DFT (r2SCAN) gives H trapped at a vacancy in Ir (space group Fm-3m, #225) (exposed to H2 gas at 1 bar, equilibrium vacancy population, compound formation suppressed) (remark: not checked against measurements) a log₁₀ ceq (dissolved H atoms per host atom, T = 100 °C) of -25.5, a log₁₀ ceq (dissolved H atoms per host atom, T = 400 °C) of -15.3 and a log₁₀ ceq (dissolved H atoms per host atom, T = 800 °C) of -10.5.

RPBE on rescaled r²SCAN geometries gives interstitial H in ZrC (space group Fm-3m) (under 1 bar of H2, if no compound forms) (remark: not checked against measurements) a log₁₀ ceq (dissolved H atoms per host atom, T = 100 °C) of -14.8, a log₁₀ ceq (dissolved H atoms per host atom, T = 400 °C) of -9.6 and a log₁₀ ceq (dissolved H atoms per host atom, T = 800 °C) of -7.2.

PBEsol on rescaled r²SCAN geometries gives a H interstitial in Ti (space group P6_3/mmc, #194) (at 1 bar H2, assuming no compound formation) (remark: beyond the dilute limit, so only a formal value) a log₁₀ ceq (dissolved H atoms per host atom, T = 100 °C) of 4.6, a log₁₀ ceq (dissolved H atoms per host atom, T = 400 °C) of 1.0 and a log₁₀ ceq (dissolved H atoms per host atom, T = 800 °C) of -0.6.

PBEsol on rescaled r²SCAN geometries gives a H interstitial in TiSi2 (space group Cmcm, #63) (at 1 bar H2, assuming no compound formation) (remark: not checked against measurements) a log₁₀ ceq (dissolved H atoms per host atom, T = 100 °C) of -16.3, a log₁₀ ceq (dissolved H atoms per host atom, T = 400 °C) of -10.5 and a log₁₀ ceq (dissolved H atoms per host atom, T = 800 °C) of -7.8.

PBEsol on rescaled r²SCAN geometries predicts that a H interstitial in Ru (space group P6_3/mmc, #194) (at 1 bar H2, assuming no compound formation) has a log₁₀ ceq (dissolved H atoms per host atom, T = 100 °C) of -4.8, a log₁₀ ceq (dissolved H atoms per host atom, T = 400 °C) of -4.2 and a log₁₀ ceq (dissolved H atoms per host atom, T = 800 °C) of -3.9.

r²SCAN+rVV10 on rescaled r²SCAN geometries predicts that a H interstitial in TiAl (space group P4/mmm, #123) (at 1 bar H2, assuming no compound formation) (remark: not checked against measurements; run without spin, though r2SCAN would give the crystal moments) has a log₁₀ ceq (dissolved H atoms per host atom, T = 400 °C) of -2.4 and a log₁₀ ceq (dissolved H atoms per host atom, T = 800 °C) of -2.8.

PBEsol on rescaled r²SCAN geometries predicts that a H interstitial in Pd2Si (space group P-62m, #189) (at 1 bar H2, assuming no compound formation) (remark: not checked against measurements) has a log₁₀ ceq (dissolved H atoms per host atom, T = 100 °C) of -9.6, a log₁₀ ceq (dissolved H atoms per host atom, T = 400 °C) of -6.6 and a log₁₀ ceq (dissolved H atoms per host atom, T = 800 °C) of -5.1.

PBEsol on rescaled r²SCAN geometries gives a H interstitial in Nb2N (space group P-31m, #162) (at 1 bar H2, assuming no compound formation) (remark: not checked against measurements) a log₁₀ ceq (dissolved H atoms per host atom, T = 800 °C) of -2.5.

DFT (r2SCAN) gives interstitial H in Ni2Al3 (space group P-3m1) (under 1 bar of H2, if no compound forms) (remark: not checked against measurements) a log₁₀ ceq (dissolved H atoms per host atom, T = 100 °C) of -8.5, a log₁₀ ceq (dissolved H atoms per host atom, T = 400 °C) of -6.2 and a log₁₀ ceq (dissolved H atoms per host atom, T = 800 °C) of -5.1.

RPBE on rescaled r²SCAN geometries gives a H interstitial in TaN (space group P-62m, #189) (at 1 bar H2, assuming no compound formation) (remark: not checked against measurements) a log₁₀ ceq (dissolved H atoms per host atom, T = 100 °C) of -18.6, a log₁₀ ceq (dissolved H atoms per host atom, T = 400 °C) of -12.0 and a log₁₀ ceq (dissolved H atoms per host atom, T = 800 °C) of -9.0.

DFT (r2SCAN) predicts that interstitial H in Ni3Si (space group Pm-3m) (under 1 bar of H2, if no compound forms) (remark: not checked against measurements) has a log₁₀ ceq (dissolved H atoms per host atom, T = 100 °C) of -2.5, a log₁₀ ceq (dissolved H atoms per host atom, T = 400 °C) of -3.2 and a log₁₀ ceq (dissolved H atoms per host atom, T = 800 °C) of -3.5.

RPBE on rescaled r²SCAN geometries gives interstitial H in Cu (space group Fm-3m) (under 1 bar of H2, if no compound forms) a log₁₀ ceq (dissolved H atoms per host atom, T = 100 °C) of -10.9, a log₁₀ ceq (dissolved H atoms per host atom, T = 400 °C) of -7.5 and a log₁₀ ceq (dissolved H atoms per host atom, T = 800 °C) of -5.9.